First-principles data

At the rVV10 level, IF5 (space group Cmc21, no. 36) (pressure: 4 GPa) shows a computed E_g^dir of 4.647 eV.
At the rev-vdW-DF2 level, GeBr2 (space group P-3m1) shows a K_0 of 19 GPa.
At the hybrid DFT (HSE06) level, USi2 (space group P6/mmm, no. 191) (remark: doubtful: it relaxed to a cell whose proportions differ from the given one's by over 8%) shows a computed band gap of 0.00 eV.
According to DFT-PBEsol, Mo6RhPd (space group Pm-3) has an enthalpy of formation of 0.03 eV/atom.
At the DFT-PBEsol level, CoFe3Ni4 (space group P4/mmm) (+3% shear strain between [100] and [001]) shows an electronic DOS in a window of about ±0.2 eV centered on the Fermi energy of 0.760 states/eV per atom, a spin polarisation near the Fermi level of -45.33 %, a highest spin magnetic moment among all atomic sites of 2.508 Bohr magnetons, an E_strained − E_unstrained of 4.474 meV per atom and a shear stress τ of 4.439 GPa.
At the DFT (r2SCAN) level, MnAu4Zn3 (space group I4/mmm) shows an electronic DOS in a window of about ±0.2 eV centered on the Fermi energy of 0.238 states/eV per atom, a spin polarisation near the Fermi level of -1.47 % and a highest spin magnetic moment among all atomic sites of 4.081 Bohr magnetons.
According to SevenNet-0 (machine-learned potential), Hf3Ta2Co2 (space group C2/m, no. 12) has an enthalpy of formation of -0.19 eV/atom.
According to PET-OMat-S (machine-learned potential), Ti3Ag3Au (space group Cmmm, no. 65) (-1.6% biaxial strain parallel to (010)) has an E_strained − E_unstrained of 4.530 meV per atom and an average in-plane stress (σ_xx + σ_yy)/2 (tensile > 0) of -2.552 GPa.
At the PET-MAD-S 1.6 (machine-learned potential) level, In6Al2Sb3As5 (space group R3m) (at 2 GPa) shows a volume per atom of 28.3 Å^3/atom.
According to DFT (r2SCAN), Pt3SiGe4 (space group Pm, no. 6) has an average nearest-neighbor distance at the 10-coordinate Si site of 2.972 angstrom.
According to DFT (LDA), Fe (space group Fm-3m, no. 225) ([001]–[110] shear strain: +2.4%) has an electronic DOS in a window of about ±0.2 eV centered on the Fermi energy of 1.524 states/eV per atom, an average v_F of 3.940 10⁵ m/s, a highest spin magnetic moment among all atomic sites of 0.000 Bohr magnetons, an E_strained − E_unstrained of 4.740 meV per atom and a shear stress τ of 6.317 GPa. Experiment gives unstrained Fe (γ (fcc)) an ordered moment of 0.7 μB (for Fe, precipitates in fcc copper, 1.5-4.6 K, neutron diffraction).
At the GW (G0W0 from HSE06) level, hexagonal SrNiO3 (space group P63/mmc) shows a computed band gap of 3.79 eV.
According to PBEsol+DMFT, KTiTe2 (space group R3m) has a maximum long-time d-shell magnetic moment in the paramagnetic phase of 0.768 Bohr magnetons, a maximum short-time (τ = 0) d-shell moment of 1.662 Bohr magnetons and a mass enhancement factor of 1.813.
At the PET-OMat-S (machine-learned potential) level, KAgPtF6 (space group P312) (+2% biaxial strain in the (0001) plane, other dimensions held) shows an E_strained − E_unstrained of 3.337 meV per atom and an average in-plane stress (σ_xx + σ_yy)/2 (tensile > 0) of 1.361 GPa.
According to GAM, wurtzite-derived Mg2PN3 has an enthalpy of formation of -0.61 eV/atom.
At the DFT-PBEsol level, NiCu (space group P3m1) (at 4 GPa) shows a dilatation ΔV/V of -1.957 %.
At the WC level, TiNbCo6 (space group Fm-3m, no. 225) shows a computed band gap of 0.00 eV.
According to SevenNet-0 (machine-learned potential), Co2Ga3 (space group P-3m1) (remark: without LO-TO splitting) has a highest Γ-point phonon frequency of 243 1/cm.
At the PBEsol+DMFT level, Ba2TiRuO6 (space group P4/mmm, no. 123) (P4/mmm chemical order, 33% hetero-pairs) shows a computed band gap of 0.00 eV.
At the vdW-DF3-opt1 level, CaMgZn2Se4 (space group Imm2) (remark: doubtful: it includes the strain energy of another functional's geometry) shows an enthalpy of formation of -1.05 eV/atom.
According to WC, Zn7Sn (space group Fm-3m) has a computed band gap of 0.00 eV.
According to hybrid DFT (HSE06), CdSnBr6 (space group P3, no. 143) (remark: doubtful: it includes the strain energy of another functional's geometry) has a ΔE vs. R-3 order of 18.75 meV per atom.
At the MACE-MPA-0 (machine-learned potential) level, W3Ir (space group Pm-3n, no. 223) shows a volume per atom of 15.3 Å^3/atom.
At the r2SCAN+D3(BJ) level, NbMo3SSe7 (space group Pm, no. 6) shows a D_calc of 6.538 g/cm3, a nearest-neighbor distance averaged over all atoms of 2.507 angstrom, a cell length a of 5.764 angstrom, a b-axis lattice constant of 3.328 angstrom, a cell length c of 12.79 angstrom and a conventional unit-cell parameter β of 90.13 deg.
According to hybrid DFT (HSE06), MgCoGa (space group P4/nmm) has a lowest q = 0 optical phonon frequency ν_opt (minus sign if imaginary) of 142.9 1/cm.
According to TM, Sc2Cu2In (space group P4/mbm, no. 127) (remark: doubtful: the cell isn't fully relaxed) has a computed band gap of 0.00 eV.
According to DFT-PBEsol, Zr4MnPdP2 (space group Pm, no. 6) has a net spin moment of 0.20 Bohr magnetons per atom.
At the r2SCAN+rVV10 level, WPt2SSe5 (space group P3m1, no. 156) shows a D_calc of 8.668 g/cm3, a nearest-neighbor distance averaged over all atoms of 2.500 angstrom, a cell length a of 3.584 angstrom, a cell length c of 17.24 angstrom and an average nearest-neighbor distance at the 6-coordinate W site of 2.579 angstrom.
According to DFT-PBEsol, In2BiSb (space group P21/m, no. 11) (+0.75% biaxial strain parallel to (100)) (remark: doubtful) has an electronic DOS in a window of about ±0.2 eV centered on the Fermi energy of 0.340 states/eV per atom and an E_strained − E_unstrained of 0.528 meV per atom.
At the M06-HF level, Mg2C (space group Fm-3m, no. 225) (uniaxial strain ∥ [111]: +2%) shows a computed E_g^dir of 6.055 eV.
According to DFT (r2SCAN), CuTaF6 (space group P42/mcm, no. 132) has a K_0 of 54 GPa.
According to DFT (r2SCAN), Rb2MgCl2Br2 (space group I4/mmm, no. 139) has a harmonic mean of the directional hole effective masses of 1.947 mₑ, a Hill shear modulus of 10.15 GPa, an E_VRH of 26.39 GPa, an elastic tensor component C11 of 43.13 GPa and an elastic tensor component C12 of 14.76 GPa.